Computed values

| Compound | Space group | Case | Method | Remark | Result |
|---|---|---|---|---|---|
| stannite Cu₂ZnGeS₄ | - | Nb_{Ge}, 1 in 5 | SOGGA11 | - | total spin magnetic moment of the cell 0.926 Bohr magnetons; maximum atom-resolved spin moment 0.541 Bohr magnetons |
| gupeiite (Fe₃Si) | - | Na_{Fe} (next to 4 Fe and 4 Si), 1 in 24 | r²SCAN | - | average DOS within approximately ±0.4 eV of the Fermi level 0.638 states/eV per atom; electron spin polarization in an energy window around E_F -39.00 %; total spin magnetic moment of the cell 52.39 Bohr magnetons; maximum atom-resolved spin moment 2.714 Bohr magnetons |
| Mo2Al | P-3m1 | (10-11) surface, 8.8 Å film | HSE06 | doubtful: it includes the strain energy of another functional's geometry | surface formation energy 2.7 J m⁻² |
| KNa₂Au₃P₂ | R3̄m, No. 166 | v_{Na} (q = 0), 32-atom cell | rev-vdW-DF2 | - | calculated widest DOS gap near the Fermi level E_F 0.349 eV; calculated E_gap (HOMO-LUMO) 0.000 eV |
| CaMg₂S₃ | P3̄m1, No. 164 | - | PBEsol | - | enthalpy of formation -1.7 eV/atom |
| Ca2MgGa3Al4 | P-4m2 | - | MS0 | - | average DOS within approximately ±0.4 eV of the Fermi level 0.268 states/eV per atom |
| Ni₃In | P6₃/mmc, No. 194 | Pd_{Ni}, 1 in 18 | MS1 | doubtful: it includes the strain energy of another functional's geometry | substitutional energy -0.4 eV |
| Cu₃AsS₂Se₂ | Fmm2, No. 42 | - | r2SCAN+rVV10+SOC | - | average DOS within approximately ±0.4 eV of the Fermi level 0.276 states/eV per atom |
| TiW3N4 | Imm2 | (100) surface, 4.3 Å film | r²SCAN | - | mean nearest-neighbour distance 2.060 Å; slab thickness between the outermost nuclei 2.721 Å; shortest interatomic distance 2.028 Å |
| Ba₇Bi₃O₂ | I4/mmm, No. 139 | W_{Bi} (9-fold site), 1 in 6 | HSE06 | doubtful: it includes the strain energy of another functional's geometry | substitutional energy 8.1 eV |
| VMoRu(1 0 1) surface | P4/nmm, No. 129 | 11.5 Å film | r2SCAN+SOC | - | average DOS within approximately ±0.2 eV of the Fermi level 0.821 states/eV per atom |
| Nb₁₂Al₁₃Co | P1, No. 1 | middle pair | r²SCAN | - | minimum distance between the two cobalt atoms 4.475 Å |
| Y5Ag | P4/mmm | (110) surface, 10.0 Å film | SOGGA | - | WF 2.9 eV |
| HfVSi | Fmmm, No. 69 | - | PBEsol | doubtful: it relaxed to a cell whose proportions differ from the given one's by over 8% | calculated energy gap 0.0 eV |
| LaAuIn(0 1 0) surface | Pnma, No. 62 | 9.6 Å film | AM05 | doubtful: the gap is so narrow that the bands may be crossed or inverted | calculated energy gap 0.0 eV |
| V2MnBr6 | C2/m | neutral Br vacancy (next to 1 Mn and 2 V), 27-atom cell, from the pure elements | r2SCAN+rVV10 | not the ground state | formation energy E_f 4.2 eV |